Simulation summary

We ran DFT-PBEsol on a neutral O vacancy in t-HfO2 (biaxially strained by +3% in the (001) plane, cell of 24 atoms) and found that its largest shift of a host atom is 0.079 Å.
When a neutral Al interstitial in fluorite-type Al2Cu [Fm-3m] (24-atom cell) is calculated with DFT-PBEsol, the largest shift of a host atom is 0.135 Å.
When a neutral Au vacancy in MgBe4Au3 [R3] (32-atom cell) is calculated with DFT-PBE (remark: doubtful: a reported test of magnetic order or of stability may not show what is said of it), the largest shift of a host atom is 1.185 Å.
We ran DFT-PBE on the neutral Co self-interstitial in CoNi3Si8 [Pm-3m] (periodic cell with 24 atoms) and found that its largest shift of a host atom is 2.708 Å.
We ran DFT (LDA) on a neutral H interstitial in Co3NiSi8 [Cmmm] (periodic cell with 24 atoms) and found that its largest shift of a host atom is 0.151 Å.
We ran DFT-PBE on the neutral O self-interstitial in MnO [R-3m] (biaxially strained by +4.5% in the (0001) plane, cell of 32 atoms) and found that its largest shift of a host atom is 0.725 Å.
We ran DFT-PBEsol on a neutral C interstitial in TiN [P63/mmc] (36-atom cell) and found that its largest shift of a host atom is 0.686 Å.
We ran rev-vdW-DF2 on a neutral H interstitial in graphite (C) [P63/mmc] (36-atom cell) and found that its largest shift of a host atom is 0.271 Å.
We ran DFT-PBEsol on the neutral Ti self-interstitial in Ti [P6/mmm] (periodic cell with 36 atoms) and found that its largest shift of a host atom is 0.380 Å.
We ran DFT-PBEsol on a neutral N vacancy in InGaNAs [P3m1] (periodic cell with 36 atoms) and found that its largest shift of a host atom is 0.574 Å.
We ran PBE+D3(BJ) on the neutral Al self-interstitial in ordered AlTe0.5Se0.5 [R3m] (periodic cell with 28 atoms) and found that its largest shift of a host atom is 0.333 Å.
We ran DFT (r2SCAN) on a neutral Cu interstitial in SnTe2 [I41/amd] (periodic cell with 24 atoms) and found that its largest shift of a host atom is 0.086 Å.
When a neutral H interstitial in EuO [Fm-3m] (32-atom cell) is calculated with DFT-PBEsol, the largest shift of a host atom is 0.184 Å.
When a neutral O vacancy (site 3 of 4) in ordered YTa0.5Nb0.5O4 [C2] (periodic cell with 24 atoms) is calculated with DFT-PBEsol, the largest shift of a host atom is 0.241 Å.
When the neutral Te self-interstitial in ordered W0.5Mo0.5Te2 [P-6m2] (periodic cell with 24 atoms) is calculated with PBE+D3(BJ), the largest shift of a host atom is 0.411 Å.
When a neutral O vacancy (site 1 of 2) in LuSi2TaO8 [I-4] (24-atom cell) is calculated with DFT-PBE, the largest shift of a host atom is 0.239 Å.